DFT results

monoclinic RbKNaGaCl$_6$ (space group P2$_1$) was studied in HSE06, where its computed least direct gap equals 5.19 eV and its computed band gap with spin-orbit coupling equals 5.10 eV. monoclinic Ba$_3$Ge$_8$Si$_4$O$_{27}$ (space group C2) was studied in HSE06, where its magnetic moment equals 0.0 μB/atom. Within r2SCAN+U, double perovskite Sm$_2$NiMnO$_6$ is found to have a volume of 11 Å³/atom. Within r2SCAN, tetragonal Mn$_2$Co$_2$PtSb$_2$ (space group P-4m2) is found to have a volume of 16 Å³/atom. monoclinic VS$_3$ (space group P2$_1$/m) was studied in r2SCAN+rVV10, where its largest atomic moment equals 1.07 μB, its magnetisation equals 0.00 T and its lead of parallel spins over the best other order equals -36 meV per magnetic atom. Within r2SCAN, orthorhombic Pd$_6$Sn$_5$Sb (space group Pmn2$_1$) is found to have a magnetic moment of 0.0 μB/atom. H in an interstitial position in monoclinic SnAs (space group C2/m) was studied in a hydrogen-like model (on r2SCAN+rVV10's band mass) (remark: a hydrogen-like estimate), where its defect's donor level, below the conduction-band bottom equals 0.01 eV and its defect's deepest level, from the nearer band edge equals 0.01 eV. orthorhombic MoTeS (space group Pnnm) was studied in the study of doping limits (r2SCAN+rVV10, against HSE06's band edges), where its p-type doping limit above the valence-band top equals -0.76 eV and its n-type doping limit below the conduction-band bottom equals -1.05 eV. Within r2SCAN, the (001) tetragonal V$_9$Mn$_8$Fe$_2$ surface (space group I4/mmm) is found to have a work function of 4.0 eV. Within r2SCAN, tetragonal MnPt$_{12}$Sn$_3$ (space group P4/mmm) is found to have a volume of 16 Å³/atom. Within r2SCANh, trigonal TlCuZn$_{10}$S$_{12}$ (space group P3) is found to have a computed band gap with spin-orbit coupling of 1.74 eV and an energy above competing phases of 9 meV/atom. tetragonal MnAuHg (space group I4mm) was studied in r2SCAN, where its gain of a non-collinear order over the lowest collinear one equals 0.0 meV per magnetic atom, its gain of a non-collinear order with the crystal held equals 0.0 meV per magnetic atom, its gain of a non-coplanar order over the lowest flat or collinear one equals 0.0 meV per magnetic atom, its gain of the lowest order found, collinear or not, over the try's own equals 0.0 meV per magnetic atom, its net moment per magnetic atom with spins free to turn equals 4.48 μB and its magnetisation with spins free to turn equals 0.96 T.